Simulation summary

1. LaRh3 [P63/mmc], r2SCAN structure: r2SCAN vF (Fermi-surface average) 3.50 ×10⁵ m/s
2. Ru7B3 [P63mc], r2SCAN structure: PBEsol vF (Fermi-surface average) 2.05 ×10⁵ m/s
3. La2Ni5B4 [C2/m], r2SCAN structure, axes b < c < a: PBEsol vF (Fermi-surface average) 3.05 ×10⁵ m/s
4. LuAu3 [Pmmn], r2SCAN structure, axes a < c < b: HSE06 vF (Fermi-surface average) 9.58 ×10⁵ m/s
5. ScAuSi [P-6m2], r2SCAN structure: PBEsol vF (Fermi-surface average) 4.43 ×10⁵ m/s
6. lutetium monosilicide [Cmcm], r2SCAN structure, axes c < a < b: r2SCAN vF (Fermi-surface average) 5.91 ×10⁵ m/s
7. cubic Laves phase Al2Lu, r2SCAN structure: r2SCAN vF (Fermi-surface average) 5.44 ×10⁵ m/s
8. LuRh3B2 [P6/mmm], r2SCAN structure: HSE06 vF (Fermi-surface average) 6.91 ×10⁵ m/s
9. CsCl-type LaAg [Pm-3m], r2SCAN structure: HSE06 (remark: the lattice has imaginary phonons at 295 K in one or more functionals) vF (Fermi-surface average) 7.47 ×10⁵ m/s
10. Pt5Al3 [Pbam], r2SCAN structure, axes c < a < b: r2SCAN vF (Fermi-surface average) 5.76 ×10⁵ m/s
11. Y3Ru [Pnma], r2SCAN structure, axes c < a < b: LAK vF (Fermi-surface average) 2.53 ×10⁵ m/s
12. Heusler YPd2In, r2SCAN structure: PBEsol (remark: the lattice has imaginary phonons at 295 K in one or more functionals) vF (Fermi-surface average) 7.08 ×10⁵ m/s
13. LuAu4 [I4/m], r2SCAN structure: PBEsol vF (Fermi-surface average) 8.68 ×10⁵ m/s
14. filled beta-Mn-type Mo3Ni2N, r2SCAN structure: PBEsol vF (Fermi-surface average) 1.84 ×10⁵ m/s
15. K4Au7Ge2 [R-3m], r2SCAN structure: PBEsol vF (Fermi-surface average) 5.59 ×10⁵ m/s
16. Ca2Zn3Sn6 [Cmcm], r2SCAN structure, axes c < a < b: HSE06 vF (Fermi-surface average) 7.73 ×10⁵ m/s